Calculated properties

Ge5Si [P-3m1] by GGA-PBEsol => frequency of the lowest Γ-point optical mode (negative values denote imaginary frequencies) 39.87 cm^-1
hafnium carbide [P6_3mc, no. 186] by PET-OMat-S (machine-learned potential) => frequency of the lowest Γ-point optical mode (negative values denote imaginary frequencies) 81.82 cm^-1
PbB2GeO6 [R-3] by MACE-MPA-0 (machine-learned potential) => frequency of the lowest Γ-point optical mode (negative values denote imaginary frequencies) 78.30 cm^-1
NbTaNaKO6 [Pmmm, no. 47] by GGA-PBE => frequency of the lowest Γ-point optical mode (negative values denote imaginary frequencies) -174.8 cm^-1
AlB2-type ScB2 [P6/mmm] by MACE-MPA-0 (machine-learned potential) => frequency of the lowest Γ-point optical mode (negative values denote imaginary frequencies) 374.7 cm^-1
HfZr3S8 [I-42m] by GGA-PBE => frequency of the lowest Γ-point optical mode (negative values denote imaginary frequencies) -56.86 cm^-1
PbSi3Ge4 [P3m1, no. 156] by GFN1-xTB (tight binding) => frequency of the lowest Γ-point optical mode (negative values denote imaginary frequencies) 26.02 cm^-1
Ga4TeSe3 [P3m1, no. 156], uniaxial [11-20] strain of +0.75% by rVV10 => frequency of the lowest Γ-point optical mode (negative values denote imaginary frequencies) 16.35 cm^-1
Ga2PSb [P-4m2], +1% biaxial strain in the (001) plane by PET-MAD-S 1.6 (machine-learned potential) => frequency of the lowest Γ-point optical mode (negative values denote imaginary frequencies) 79.54 cm^-1
GeTe, sheet by GGA-PBEsol => frequency of the lowest Γ-point optical mode (negative values denote imaginary frequencies) 52.28 cm^-1
CoPdNi6 [P4/mmm] by EAM (force field) => frequency of the lowest Γ-point optical mode (negative values denote imaginary frequencies) 128.3 cm^-1
SnS2O6 [Pa-3, no. 205] by MACE-MPA-0 (machine-learned potential) => frequency of the lowest Γ-point optical mode (negative values denote imaginary frequencies) 50.37 cm^-1
AuLiTe [P6_3/mmc, no. 194] by BLYP (remark: doubtful: it relaxed to a cell whose proportions differ from the given one's by over 8%) => frequency of the lowest Γ-point optical mode (negative values denote imaginary frequencies) -136.8 cm^-1
NbSiC2 [P6_3mc, no. 186] by r²SCAN => frequency of the lowest Γ-point optical mode (negative values denote imaginary frequencies) 90.90 cm^-1
AlH3 [R-3c], +2% uniaxial strain along [0001], other dimensions held by GGA-PBE => frequency of the lowest Γ-point optical mode (negative values denote imaginary frequencies) 306.3 cm^-1
α-cobalt iodide by rVV10 (remark: not the ground state) => frequency of the lowest Γ-point optical mode (negative values denote imaginary frequencies) 63.48 cm^-1
IrSr2O2S2 [Imm2, no. 44] by MACE-MPA-0 (machine-learned potential) => frequency of the lowest Γ-point optical mode (negative values denote imaginary frequencies) -72.05 cm^-1
SnCO4 [Cc] by SevenNet-l3i5 (machine-learned potential) => frequency of the lowest Γ-point optical mode (negative values denote imaginary frequencies) 42.75 cm^-1
AuCu3-type MgPd3 by MACE-MPA-0 (machine-learned potential) => frequency of the lowest Γ-point optical mode (negative values denote imaginary frequencies) 113.8 cm^-1
ZnHgCdS3 [P3m1, no. 156] by MACE-MPA-0 (machine-learned potential) => frequency of the lowest Γ-point optical mode (negative values denote imaginary frequencies) 30.42 cm^-1
hafnium ditelluride [P-3m1, no. 164], uniaxial [0001] strain of +2.4% by PBE+D3(BJ) => frequency of the lowest Γ-point optical mode (negative values denote imaginary frequencies) 101.0 cm^-1
α-gallium(III) oxide [R-3c, no. 167], under biaxial strain of +1% in the (0001) plane by PET-OMat-S (machine-learned potential) => frequency of the lowest Γ-point optical mode (negative values denote imaginary frequencies) 136.1 cm^-1
calcium cyanamide [R-3m, no. 166] by GGA-PBE => frequency of the lowest Γ-point optical mode (negative values denote imaginary frequencies) 236.4 cm^-1, average electronic part of the relative permittivity 3.346, orientationally averaged refractive index in the long-wavelength limit 1.829, linear birefringence (e-ray index minus o-ray index) 0.501
Si3CO8 [C2] by GGA-PBEsol => frequency of the lowest Γ-point optical mode (negative values denote imaginary frequencies) 80.44 cm^-1, average electronic part of the relative permittivity 2.591